Nb1 Pt9 Zn2 (No. 123) was studied in r²SCAN, where its 4d orbital population per Nb atom (occupied states) equals 4.1, its mean energy of the filled niobium 4d states measured from the Fermi level equals -3.85 eV, its 5d orbital population per Pt atom (occupied states) equals 9.0, its mean energy of the filled platinum 5d states measured from the Fermi level equals -3.53 eV, its 3d orbital population per Zn atom (occupied states) equals 10 and its mean energy of the filled zinc 3d states measured from the Fermi level equals -7.04 eV.
La1 Li1 O1 Te1 (No. 129) was studied in r²SCAN, where its Vzz at the Te nucleus equals 2.33 ×10²¹ V/m² and its electric field gradient asymmetry η at the tellurium nucleus equals 0.00.
Li3PtIn3O8 (R-3m) was studied in r²SCAN, where its r2SCAN Eg w/o SOC equals 2.69 eV.
CsTlCo2Br6 (C2/c) was studied in r2SCAN+U+rVV10, where its shortest Co–Br bond length equals 2.37 Å, its shortest Tl–Br bond length equals 3.22 Å and its shortest Cs–Br bond length equals 3.66 Å.
K2AgVCl6 (C2/m) was studied in HSE, where its theoretical direct gap Eg^dir equals 2.65 eV.
Within r²SCAN, Ni4 Pt1 V3 (No. 139) is found to have a ρλ figure of merit along the worst transport axis of 15.6 ×10⁻¹⁶ Ω m².
Rh5PtZn6 (Cmmm) was studied in r²SCAN, where its N(EF) equals 0.40 per eV per atom.
Within r²SCAN, ordered Zr0.5Ti1.5Mo (No. 123) is found to have a Re(ε) at 633 nm of -1.9 and an imaginary dielectric function ε2(633 nm) of 23.
Within r²SCAN, F8 Mg1 Sr1 Zn2 (No. 65) is found to have an absolute value of the nuclear quadrupole coupling constant of magnesium of 4.66 MHz, a highest ν_NQR(Mg) of 1.33 MHz, a Vzz at the Zn nucleus of 4.34 ×10²¹ V/m², an electric field gradient asymmetry η at the zinc nucleus of 0.98, an absolute value of the nuclear quadrupole coupling constant of zinc of 12.8 MHz and a highest ν_NQR(Zn) of 3.40 MHz.
Au2 Nb1 Ni3 (No. 65) was studied in r²SCAN, where its mean Bader basin volume V_Bader of Nb equals 12.4 Å3, its mean Bader basin volume V_Bader of Ni equals 11.6 Å3 and its mean Bader basin volume V_Bader of Au equals 18.1 Å3.
Within r2SCAN+U, Mg4Mo2O9 (C2/c) is found to have an elastic stiffness C44 of 50.3 GPa, an elastic stiffness C55 of 67.4 GPa, an elastic stiffness C66 of 83.3 GPa, an elastic stiffness C15 of -20.8 GPa, an elastic stiffness C25 of 12.0 GPa and an elastic stiffness C35 of -6.0 GPa.
Within r²SCAN, Ag3 Ga1 Mg6 (No. 11) is found to have a Vzz at the Ga nucleus of 1.19 ×10²¹ V/m², an electric field gradient asymmetry η at the gallium nucleus of 0.35, an absolute value of the nuclear quadrupole coupling constant of gallium of 4.92 MHz and a highest ν_NQR(Ga) of 2.51 MHz.
Ti6MoFe5 (Cmmm) was studied in r²SCAN, where its free-carrier plasma frequency equals 4.15 eV, its rms band velocity at the Fermi level equals 3.77 ×10⁵ m/s, its figure of merit ρ0λ equals 12.2 ×10⁻¹⁶ Ω m², its lowest Drude plasma frequency equals 3.69 eV, its ωp,max equals 4.49 eV and its ρλ along the most favorable axis equals 10.3 ×10⁻¹⁶ Ω m².
Ca2NiPtSn4 (Amm2) was studied in r²SCAN, where its ΔEf equals -0.6 eV per atom.
Sr2AuIn3 (Cm) was studied in r²SCAN (remark: metallic, and in good metals electrons carry most of the heat), where its κel at 300 K from the Wiedemann–Franz relation equals 16 W/mK, its K/μ equals 1.86, its compressional wave velocity equals 3.36 km/s, its transverse elastic wave velocity vt equals 1.88 km/s, its average acoustic velocity equals 2.09 km/s, its characteristic Debye temperature Θ equals 205 K and its κph,min equals 0.43 W/mK.
Within r2SCAN+rVV10 shifted to the HSE06 gap, Ba8 Br4 N1 P3 (No. 166) is found to have an ordinary refractive index at 589 nm of 2.69 and an index of refraction for c-polarized light (589 nm) of 2.57.
Au1 Ni6 W1 (No. 123) was studied in r²SCAN, where its atomic volume equals 12 Å³/atom.
CuGaCrO4 (P4122) was studied in r2SCAN+U, where its Vzz at the Cu nucleus equals -22.8 ×10²¹ V/m², its electric field gradient asymmetry η at the copper nucleus equals 0.02, its absolute value of the nuclear quadrupole coupling constant of copper equals 121 MHz, its highest ν_NQR(Cu) equals 60.6 MHz, its Vzz at the Ga nucleus equals 2.51 ×10²¹ V/m² and its electric field gradient asymmetry η at the gallium nucleus equals 0.61.
Ag3 Au1 Ba3 (No. 12) was studied in r²SCAN, where its ρλ figure of merit along the worst transport axis equals 35.3 ×10⁻¹⁶ Ω m².
Within r2SCAN+rVV10, Ca1 Rb2 Se4 Sn2 (No. 12) is found to have a mean Bader basin volume V_Bader of Rb of 28.5 Å3, a mean Bader basin volume V_Bader of Ca of 14.1 Å3, a mean Bader basin volume V_Bader of Sn of 25.4 Å3 and a mean Bader basin volume V_Bader of Se of 39.8 Å3.
Within r2SCAN+rVV10, Y4GeSbSe2 (P2/m) is found to have an elastic stiffness C11 of 131 GPa, an elastic stiffness C12 of 37.4 GPa, an elastic stiffness C13 of 48.4 GPa, an elastic stiffness C22 of 135 GPa, an elastic stiffness C23 of 50.8 GPa and an elastic stiffness C33 of 122 GPa.
Within r²SCAN, Cu5 Sn1 (No. 216) is found to have an absorptive part of the interband relative permittivity at 3 eV of 10 and an absorptive part of the interband relative permittivity at 5 eV of 6.8.
Bi2 Hf6 Ni1 (No. 189) was studied in r²SCAN, where its Re(ε) at 633 nm equals 0.90 and its imaginary dielectric function ε2(633 nm) equals 19.
Within r²SCAN, NbFe4Pt5 (P4/mmm) is found to have an atomic volume of 14 Å³/atom.